Computed values

Calculations on Zn on Rh's site in ZnRhF5 (space group C2/c) with HSE06 (remark: further charges may be stable) yield a (0/−1) charge transition level above the VBM of 0.63 eV and a (0/−1) charge transition level below the CBM of 2.60 eV.
With PBE0, we obtain for a defect pair of a N atom occupying an O lattice site and an interstitial Cu atom in sapphire (Al$_{2}$O$_{3}$) (remark: the host may rearrange around N_O–Cu_i(-2)) a (0/−2) charge transition level above the VBM of 8.01 eV.
With r2SCAN, we obtain for interstitial vanadium diffusion in bixbyite In$_{2}$O$_{3}$ (charge state +5) a migration barrier in all three dimensions of 1.62 eV.
With r2SCAN+rVV10, we obtain for the (20-1) surface of Ge2SbTe4 (space group C2/m) (ending in Te over Ge) a mean of the two principal surface stresses (tension positive) of 0.2 N/m.
Calculations on a N atom occupying a S lattice site in ZrS$_{3}$ (space group P2$_{1}$/m) (site multiplicity 2, Wyckoff letter e, coordinates 0.63 0.25 0.83) with r2SCAN+rVV10 with HSE06 band edges yield a zero-phonon energy for hole capture at a centre of charge -1 of 1.25 eV, a relaxation energy for hole capture in charge state -1 of 0.47 eV, an average vibrational quantum for hole capture by a center of charge -1 of 41 meV, a lower limit of the Huang-Rhys parameter for hole capture at q = -1 of 11.4, a classical energy barrier for hole capture by multiphonon emission at charge -1 of 0.33 eV and a PL band maximum ħω_max for radiative capture of a VBM hole in charge state -1 of 0.79 eV.
Calculations on the (010) surface of Ba4PdTaO8 (space group Cmmm) (top layer 2 O, then 2 Ba, from the bulk band edges) with HSE06 yield a VBM depth below vacuum of 3.46 eV.
Calculations on a single arsenic impurity atom in TiSi (space group Cmcm) with r2SCAN (remark: it replaces Si; with a chemical potential of -0.54 eV for the replaced atom) yield a solution energy relative to the elemental solute of -0.20 eV.
With r2SCAN, we obtain for Ca$_{3}$Ni$_{4}$In$_{4}$ (space group I-43m) an average volume per atom of 21.1 Å³/atom.
With r2SCAN with HSE06 band edges, we obtain for N on S's site in Cu2Al2TeS3 (space group C2) (site 2b at 0 0.77 0.5, in the growth that favours it most) an energy of defect formation with the Fermi level at the gap centre of 1.86 eV.
With r2SCAN with HSE06 band edges, we obtain for Ti vacancy in Ca2Ti3O8 (space group C2/m) (site 4h at 0 0.27 0.5) a (+4/+3) charge transition level above the VBM of 0.60 eV and a (+4/+3) charge transition level below the CBM of 3.82 eV.
Calculations on a S atom occupying a P lattice site in Sr$_{3}$Al$_{2}$P$_{4}$ (space group C2/c) (8f site, fractional coordinates 0.16, 0.08, 0.58) with r2SCAN with HSE06 band edges yield a (+1/0) charge transition level above the VBM of 1.93 eV and a (+1/0) charge transition level below the CBM of 0.04 eV.
With r2SCAN with HSE06 band edges, we obtain for interstitial Ti in Ti3Sn7O20 (space group Cmmm) (remark: further charges may be stable) a zero-phonon energy for hole capture at a centre of charge +3 of 2.31 eV, a relaxation energy for hole capture in charge state +3 of 0.99 eV, a PL band maximum ħω_max for radiative capture of a VBM hole in charge state +3 of 1.32 eV and a luminescence band width at 300 K for capture of a hole by the defect with charge +3 of 0.68 eV.